First-principles data

Task: estimate the LAK on r²SCAN geometries result for an O atom (bonded to 3 Ga at 1.84 to 1.87 Å) in amorphous In-Ga-Zn-O (In:Ga:Zn = 1:4:1) (quenched sample no. 3, free of defects) (remark: such values missed their lab check; a learned potential made the glass).
Answer: electric quadrupole coupling constant C_Q of the O-17 nucleus 5.74 MHz

Q: What does PBEsol on r²SCAN geometries give for vacancy-mediated migration of Mg in orthorhombic IrSi (space group Pnma) (Si sublattice, paired with V_Si, lattice parameters b < a < c) (remark: the same calculation in r2SCAN missed its lab check; an upper bound)?
A: The extrinsic diffusion activation energy (fixed vacancy concentration) is 1.04 eV.

Task: estimate the r²SCAN with semicore states result for a Zn atom (bonded to 5 O at 1.93 to 2.46 Å) in amorphous GaZnO_x (Ga/Zn = 2/1) (quenched sample no. 7, free of defects) (remark: such values missed their lab check; a learned potential made the glass).
Answer: electric quadrupole interaction constant C_Q(⁶⁷Zn) -15.9 MHz

Q: What does ωB97M-V//r²SCAN+rVV10 give for the ligand transfer O* + GeF4 → O-GeF3* + F*, which hands F to a top Hf atom (originally bonded to 6 O) on uncovered monoclinic HfO2 (-111) (1.31 nm^2 surface supercell) (remark: not checked against measurements; a higher saddle may lie on the way; the saddle covers only a later part of the step)?
A: The activation barrier relative to the adsorbed state is 0.09 eV, the energy of the transition state relative to the isolated reactants is -2.76 eV and the overall activation barrier (maximum energy increase from any state to a subsequent one) is 0.09 eV.

Q: What does DD-RSH-CAM give for a Li interstitial defect in tetragonal ordered In0.5Al0.5P (space group P-4m2) (remark: a lower state may be missing; this method missed its lab check)?
A: The maximum stable charge state, q_max is 1 e and the q_min (lowest stable charge state) is 0.00 e.

Q: What does r²SCAN+rVV10 give for the band of the twist of BH2 bonded to two Si (mixed with the wag of H bonded to B and Si; one mode per cell) at the reacting site after the step B2H6(g) → BH3* + BH3(g) (at the two atoms of one dimer (bare Si and bare Si)) on 2×1-reconstructed (001) face of Si0.25Ge0.75 otherwise covered with hydrogen (supercell cross-section 2.5 nm²) (remark: not checked against measurements; the product may have lower forms)?
A: The absolute IR intensity A per cell (E-field perpendicular to the surface) is 0.0 km/mol.

Q: What does HSE06-D3(BJ)//r²SCAN+rVV10 give for the reaction O-Al(NMe2)2* + H2O → O-Al(NMe2)(OH)* + HNMe2 (co-reactant's ligand exchange; following O-H* + Al(NMe2)3 → O-Al(NMe2)2* + HNMe2; the grafted Al is bonded to one O and one OH of the surface) on (101)-oriented alpha-cristobalite SiO2 with a silanol number of 4.9 OH/nm2 (all single silanols) (slab area 1.63 nm² per cell) (remark: not checked against measurements; includes a rearrangement after desorption; other bonds change too)?
A: The energy required to desorb the gaseous product is -0.42 eV.

Q: What does LAK on r²SCAN geometries give for an O atom (bonded to 1 In and 4 Zn at 2.04 to 2.44 Å) in amorphous InZnO_x (In/Zn = 1/5) (quenched sample no. 3, free of defects) (remark: such values missed their lab check; a learned potential made the glass)?
A: The electric quadrupole coupling constant C_Q of the O-17 nucleus is -3.81 MHz.